The band of the bend of OH bonded to Si (the lower in wavenumber of 2 such; one mode per cell) at the reacting site after the step O-Ru(C5H5)* + H2O + H2O → O-Ru(OH)* + CpH + H2O (earlier: RuCp2 binds at O-H and loses Cp as CpH) on (101) surface of α-cristobalite SiO₂ with 4.9 Q³ silanols/nm² (lateral cell size 1.6 nm²) was studied in r2SCAN+rVV10 (remark: not checked against measurements; the product may have lower forms), where its IR intensity per cell with the field normal to the surface equals 11 km/mol.